## the gas-phase insertion MoF6 + SiCl2 → Mo(SiCl2F)F5
ωB97X-D3(BJ) results
remark: a species has a lower, rearranged form
molar reaction entropy ΔrS at T = 298 K and p = 1 bar: -149.7 J/(mol K)
ZPE contribution to the enthalpy of reaction: 6.9 kJ mol⁻¹

## amorphous GaZnO_x (Ga/Zn = 2/1), O atom (neighbours Ga at 1.80 Å (which has 4 O), Ga at 1.94 Å (5 O), Ga at 1.97 Å (3 O); 2.9 Å from the defect) at an O vacancy holding one H (charge 0; as H on metal; the missing O was bonded to 2 Ga and 2 Zn; nearest metals Ga at 1.9 Å, Zn at 2.1 Å, Ga at 2.1 Å, Zn at 3.2 Å and Ga at 3.2 Å)
r2SCAN results
remark: a learned potential made the glass; this form is never the stable one in HSE06
l = 0 component of the spin population in the atom's PAW augmentation sphere: 0.004 electrons
p-orbital spin population in the atom's PAW sphere: 0.047 electrons

## H adatom on Ru(10-15) precovered with 5.9 C2H5 per nm², surface cell area 1.35 nm²
RPBE//rev-vdW-DF2 results
remark: the same calculation in rev-vdW-DF2 missed its lab check on clean surfaces; the layer rearranges into a lower form than its reference; the search may have missed a lower arrangement of the layer
ΔEf (vs. H2(g)): -0.43 eV
adsorption energy difference from the bare surface (positive if weaker): 0.10 eV

## V_O with 2 added H near the a-Al2O3/a-InGa3Zn2O8 interface, at a depth of 1.1 Å in amorphous InGa3Zn2O8 from interface 1
HSE06 results
remark: one site in one model; a lower structure may be missing; includes a wider rearrangement of the stack; not checked against measurements
Eb (positive = bound) vs. 2 isolated interstitial H atoms 5.5 Å into a-InGa3Zn2O8, EF at the CBM of a-InGa3Zn2O8: -0.43 eV

## Mo self-diffusion along the coincidence interface of Mo(110) with bcc Ta(110), 9:8 surface unit cells, twist angle 19.5°, in-plane strain in Ta of 1.1% and 1.1%
PBEsol results
remark: the same calculation in r2SCAN missed its lab check; an idealized interface; metastable, as the host can rebuild around the defect; an atom of the conductor has entered the other material
Mo vacancy formation energy: 1.97 eV

## dissociation of adsorbed CH2C(NH)NH2 into adsorbed CH2C(N)NH2 and H on the Ni/Si-terminated NiSi(111) surface
rev-vdW-DF2 results
remark: this method missed its lab check
energy barrier for the surface reaction from the adsorbed initial state: 1.12 eV

## Au adatom on freestanding 1L b-Sb (buckled antimonene)
r²SCAN+rVV10 results
remark: depends on the cell's size; not checked against measurements
binding energy of the free neutral atom to the sheet (positive if bound): 2.21 eV

## single Hf atom on freestanding pristine monolayer WSe2 in the 1H phase
HSE06+rVV10 on r²SCAN+rVV10 geometries results
remark: not checked against measurements; a trap on the path costs more to leave; the highest hop lies on one face, not in the crossing; assumes that the spin changes freely
out-of-plane migration barrier through the layer from the landing site: 0.37 eV

## interstitial H near the interface of amorphous HfO2 on amorphous SiO2, 0.4 Å into the amorphous SiO2 from interface 2, bonded to 1 O at charge +1, bonded to 1 Si at charge -1
TASK results
remark: one site in one model; not converged with the cell's size; its depth differs with its charge; the same calculation in HSE06 missed its lab check
Et − Ev (+1/-1), a-HfO2: 2.92 eV

## α-aluminium oxide in R-3c, #167, vacancy–hydrogen defect pair (V(O)–H(i)), charge 0, spin 1/2, about C1 symmetry, nucleus: Al with 5 O at 1.87 to 2.02 Å, with the most spin
DD-PBE0 on HSE06 geometries results
remark: this charge is never the stable one; the isotropic part lacks core polarization
²⁷Al isotropic hyperfine coupling constant: 822 MHz
²⁷Al anisotropic hyperfine constant b (A∥ = a + 2b): 30.7 MHz

## gas-phase dissociative electron attachment e⁻ + TaCl3(OMe) → TaCl2(OMe)⁻ + Cl
PBE0-D3(BJ)//ωB97X-D3(BJ) results
remark: not checked against measurements
0 K thermochemical threshold energy: 3.60 eV

## amorphous phase of In-Ga-Zn-O with 2:2:1 cation stoichiometry, O atom (bonded to 2 In and 1 Ga; 3.28 Å from the defect) at interstitial H (charge +1; as a hydroxyl; nearest metals Ga at 2.4 Å, In at 2.5 Å, Zn at 2.8 Å, Ga at 2.9 Å and In at 3.4 Å)
HSE06 on r²SCAN geometries results
remark: such values missed their lab check; a learned potential made the glass; the sign means little, as η is near 1
NQCC C_Q for ¹⁷O: -4.51 MHz